F-for-O substitution in amorphous In-Zn oxide with 1 In to every 2 Zn, charge +1, as a fluoride ion, with F bonded to Zn at 2.05 Å, Zn at 2.09 Å, Zn at 2.16 Å, Zn at 2.34 Å by r2SCAN (remark: a learned potential made the glass) -> wavenumber of the highest harmonic normal mode of the defect in a frozen host 336 1/cm, AIM charge q(F) of that atom -0.81 e
F on O's site in amorphous In-Ga-Zn oxide (In:Ga:Zn = 1:3:6), charge +1, as a fluoride ion, with F bonded to Zn at 2.06 Å, Zn at 2.19 Å, Zn at 2.21 Å, Zn at 2.23 Å by r2SCAN (remark: a learned potential made the glass) -> wavenumber of the highest harmonic normal mode of the defect in a frozen host 315 1/cm, AIM charge q(F) of that atom -0.80 e
F on O's site in amorphous In-Ga-Zn oxide (In:Ga:Zn = 2:3:1), charge +1, as a fluoride ion, with F bonded to Ga at 1.89 Å, In at 2.23 Å, In at 2.40 Å by r2SCAN (remark: a learned potential made the glass) -> wavenumber of the highest harmonic normal mode of the defect in a frozen host 497 1/cm, AIM charge q(F) of that atom -0.80 e
O interstitial in an amorphous Ga-Zn mixed oxide (Ga:Zn = 5:1 by moles of metal), charge -2, as an oxide ion, with O bonded to Ga at 1.84 Å, Ga at 1.87 Å, Ga at 1.93 Å by r2SCAN (remark: a learned potential made the glass) -> wavenumber of the highest harmonic normal mode of the defect in a frozen host 698 1/cm, AIM charge q(O) of that atom -1.32 e